DFT results

When the etch step (*Si)SiI3 + I(g) → *Si• + SiI4(g) (I• breaking the last Si-Si back bond) on Si(111), with one H on each top Si atom (1.15 nm² cell) is calculated with RPBE//r2SCAN+rVV10 (remark: not checked against measurements; without the halogen atom's spin-orbit coupling), the adsorption energy before reaction (negative if bound) is -0.25 eV and the reaction energy (from the separated reactants to the separated products) is -1.04 eV. We ran RPBE//r2SCAN+rVV10 on the ligand transfer F* + SiCl2(CH3)2 → Cl* + SiFCl(CH3)2, which hands Cl to a top Si atom (originally bonded to 3 O and 1 F) on amorphous SiO₂ with 4.1×10¹⁴ F atoms/cm² (1.45 nm² cell) (remark: not checked against measurements; one patch of a glass that a learned potential made) and found that its adsorption energy before reaction (negative if bound) is 0.44 eV, its reaction energy (from the separated reactants to the separated products) is 0.11 eV, its reaction energy (from the separated reactants to the adsorbed products, before desorption) is 0.66 eV and its desorption energy of the gaseous product is -0.55 eV. When the reaction Ge2H6(g) → GeH3* + GeH3* (dissociative adsorption) at the two atoms of one dimer (bare Si and bare Si) on (001)-(2×1) surface of Si₀.₅Ge₀.₅, hydrogen-terminated away from the reaction site (2.46 nm² cell) is calculated with r2SCAN+rVV10 (remark: not checked against measurements; one random arrangement of the alloy), the adsorption energy before reaction (negative if bound) is -0.51 eV and the reaction energy (from the separated reactants to the product) is -2.63 eV.